Task: estimate the HSE06-D3(BJ)//r²SCAN+rVV10 with a CCSD(T) cluster correction result for the reaction CH3* + H* → CH4(g) (recombinative desorption) at two top atoms that surface each other across a trough (Ge-CH3 and Ge-H) on otherwise H-covered Si(110) (1.25 nm² cell) (remark: r2SCAN+rVV10 missed its lab check on barriers; a state with two lone dangling bonds may have a lower, spin-polarized form).
Answer: E_a from the start of the path 2.81 eV

Task: estimate the rev-vdW-DF2//r²SCAN+rVV10 result for the reaction O-H* + AlMe3 → O-AlMe2* + CH4 (AlMe3 = trimethylaluminium) on amorphous SiO2 with 4.1×10¹⁴ OH/cm² (lateral cell area: 1.45 nm²) (remark: r2SCAN+rVV10 missed its lab check on barriers; one patch of a glass that a learned potential made; the slab has a lower form).
Answer: transition-state energy relative to the adsorbed state 0.16 eV and transition-state energy relative to the separated reactants -0.79 eV

Q: What does rev-vdW-DF2//r²SCAN+rVV10 give for the reaction SiH3(g) + Cl* → SiH3Cl(g) (abstraction by a radical) at a surface Si atom on Cl-covered Si(110) (1.25 nm² cell) (remark: r2SCAN+rVV10 missed its lab check on barriers; a barrierless path may exist; includes the strain of a crowded layer)?
A: The forward reaction barrier from the adsorbed state is -0.02 eV, the transition-state energy relative to the separated reactants is -0.20 eV, the reverse reaction barrier relative to the adsorbed product state is 1.18 eV and the ΔE‡_overall, largest rise from any state to a subsequent one, desorption step included is 0.29 eV.

Task: estimate the HSE06-D3(BJ)//r²SCAN+rVV10 result for the reaction C3H9Si* + H2O → C3H10OSi + H* at a full inhibitor layer of (dimethylamino)trimethylsilane (bound by SiMe3(NMe2) + H* → SiC3H9* + C2H7N; 2.0 per nm²) on β-Si3N4(0001) with 6.0 OH/nm² and 6.0 NH/nm² (lateral cell area: 1.50 nm²) (remark: r2SCAN+rVV10 missed its lab check on layers' densities and losses; the slab has a lower form).
Answer: transition-state energy relative to the adsorbed state 1.55 eV, transition-state energy relative to the separated reactants 1.22 eV, energy change of reaction from isolated reactants to adsorbed products -0.20 eV, net reaction energy with reactants and products at infinite separation 0.69 eV and desorption energy of the gaseous by-product 0.89 eV